Simulation summary

trigonal rubidium terbium yttrium oxide Rb2TbYO4 in P-3m1, small electron polaron by r2SCAN (remark: no self-trapped carrier was found) -> energy gain upon self-trapping 0.00 eV
Cu2InAlS4 in I-4, self-trapped hole by r2SCAN (remark: no self-trapped carrier was found) -> energy gain upon self-trapping 0.00 eV
rhombohedral Cd4SeS3 in R3m, self-trapped hole (STH) by r²SCAN+rVV10 (remark: no self-trapped carrier was found) -> energy gain upon self-trapping 0.00 eV
rhombohedral calcium nickel oxide Ca4NiO6 in R-3c, small electron polaron by r2SCAN -> energy gain upon self-trapping 0.56 eV, level depth from the CBM (E_CBM − E) 1.35 eV, energy cost of the lattice distortion 0.79 eV, hopping energy barrier E_hop 0.18 eV
fergusonite lanthanum niobate in C2/c, small electron polaron by r2SCAN -> energy gain upon self-trapping 0.70 eV, level depth from the CBM (E_CBM − E) 1.70 eV, energy cost of the lattice distortion 1.00 eV, hopping energy barrier E_hop 0.23 eV
monoclinic TiSi2O6 in C2/c, self-trapped hole (STH) by r2SCAN -> energy gain upon self-trapping 0.72 eV, energy level above the valence band maximum 2.20 eV, energy cost of the lattice distortion 1.48 eV, hopping energy barrier E_hop 0.22 eV
Ag2AlBSe4 in I-4, self-trapped electron by r2SCAN (remark: no self-trapped carrier was found) -> energy gain upon self-trapping 0.00 eV
tetragonal cesium rubidium cadmium hydride CsRb2CdH5 in I4/mcm, small electron polaron by r2SCAN (remark: no self-trapped carrier was found) -> energy gain upon self-trapping 0.00 eV
orthorhombic iron ditelluride, self-trapped hole (STH) by r2SCAN (remark: no self-trapped carrier was found) -> energy gain upon self-trapping 0.00 eV
Sr2MgUO6 in P21/c, self-trapped hole by r2SCAN -> energy gain upon self-trapping 0.44 eV, energy level above the valence band maximum 1.09 eV, energy cost of the lattice distortion 0.65 eV
orthorhombic strontium calcium zinc phosphide SrCaZnP2 in Cmc21, self-trapped hole (STH) by r2SCAN (remark: no self-trapped carrier was found) -> energy gain upon self-trapping 0.00 eV
tetragonal lithium calcium germanate (Li2CaGeO4) in I-42m, self-trapped hole (STH) by r2SCAN -> energy gain upon self-trapping 0.67 eV, energy level above the valence band maximum 2.09 eV, energy cost of the lattice distortion 1.42 eV
orthorhombic Bi3B5O12 in Pnma, self-trapped hole (STH) by r²SCAN+rVV10 -> energy gain upon self-trapping 0.62 eV, energy level above the valence band maximum 2.03 eV, energy cost of the lattice distortion 1.41 eV
AlTaO4 in Pbcn, self-trapped hole by r2SCAN -> energy gain upon self-trapping 0.70 eV, energy level above the valence band maximum 2.06 eV, energy cost of the lattice distortion 1.36 eV, hopping energy barrier E_hop 0.21 eV
orthorhombic strontium calcium telluride SrCa2Te3 in Immm, small electron polaron by r²SCAN+rVV10 (remark: no self-trapped carrier was found) -> energy gain upon self-trapping 0.00 eV
monoclinic BaHfP2O8 in C2/m, self-trapped hole (STH) by r2SCAN -> energy gain upon self-trapping 1.20 eV, energy level above the valence band maximum 2.85 eV, energy cost of the lattice distortion 1.65 eV, hopping energy barrier E_hop 0.39 eV